First-principles data

According to DFT-r2SCAN, a N-for-O substitution next to a Ga-for-Hf substitution in ordered Hf0.5Zr0.5O2 (Pc) (polar orthorhombic phase, Hf and Zr in alternate (001) planes, charge +3, at a 3-fold site of O, C1 symmetry, local vibrational mode: the 2nd highest of 2 found about its light atoms, an asymmetric O-N-O stretch) (remark: its lab check passed, but had no case like this; further local modes may be missing) has a mode frequency (harmonic) of 986 cm^-1, a harmonic vibrational frequency with the defect's ¹⁴N replaced by ¹⁵N of 966 cm^-1 and an ω_harm (¹⁶O→¹⁸O, one O at 1.36 Å from defect N) of 972 cm^-1.